Q: What does r2SCAN with a full core hole give for an O atom (neighbours Ga at 1.84 Å (which has 4 O), Ga at 1.92 Å (4 O), Ga at 1.95 Å (4 O)) in amorphous Ga$_2$O$_3$ (a-Ga$_2$O$_3$) (defect-free melt-quenched model 7, after rearrangement to a lower-energy configuration, 1 eV broadening, energies calibrated against the measured peak of ZnO) (remark: not checked against measurements; a learned potential made the glass)?
A: The cross section at the 1st of 2 maxima in the O K-edge NEXAFS spectrum is 1.67 Mb and the O K-edge absorption cross section at the 2nd of 2 peaks is 0.50 Mb.

Q: What does r2SCAN with a full core hole give for an O atom (neighbours Zn at 1.96 Å (which has 4 O), Zn at 2.09 Å (4 O), In at 2.18 Å (5 O), In at 2.20 Å (5 O)) in amorphous In-Ga-Zn oxide (In:Ga:Zn = 2:1:2) (defect-free, quenched sample 5, 1 eV broadening, energy scale calibrated to ZnO's measured peak) (remark: not checked against measurements; a learned potential made the glass)?
A: The cross section at the 1st of 3 maxima in the O K-edge NEXAFS spectrum is 0.81 Mb, the O K-edge absorption cross section at the 2nd of 3 peaks is 0.85 Mb and the maximum cross-section of the 3rd of 3 peaks in the O K-edge absorption spectrum is 0.83 Mb.

Task: estimate the LAK with a full core hole on r2SCAN geometries result for an O atom (neighbours Ga at 1.87 Å (which has 4 O), Zn at 1.97 Å (4 O), In at 2.13 Å (5 O)) in amorphous In-Ga-Zn oxide (In:Ga:Zn = 3:1:2) (defect-free, quenched sample 5, 1 eV broadening, energy scale calibrated to ZnO's measured peak) (remark: not checked against measurements; a learned potential made the glass).
Answer: cross section at the 1st of 4 maxima in the O K-edge NEXAFS spectrum 1.00 Mb, O K-edge absorption cross section at the 2nd of 4 peaks 0.88 Mb, maximum cross-section of the 3rd of 4 peaks in the O K-edge absorption spectrum 0.74 Mb and σ$_{peak}$ (O K-edge, peak 4 of 4) 0.44 Mb

Task: estimate the r2SCAN with half a core hole result for an O atom (neighbours Zn at 1.90 Å (which has 4 O), Zn at 2.02 Å (4 O), Zn at 2.04 Å (4 O), In at 2.07 Å (5 O); 2.38 Å from the defect) at an O vacancy (charge +2; the missing O was bonded to 2 In and 2 Zn; nearest metals Zn at 2.3 Å, Zn at 2.4 Å, In at 2.5 Å, In at 2.6 Å and Zn at 2.9 Å) in a-InZnO (In:Zn = 1:3) (broadened by 1 eV, energy scale aligned to the experimental peak of ZnO) (remark: not checked against measurements; a learned potential made the glass).
Answer: cross section at the 1st of 2 maxima in the O K-edge NEXAFS spectrum 0.85 Mb and O K-edge absorption cross section at the 2nd of 2 peaks 1.12 Mb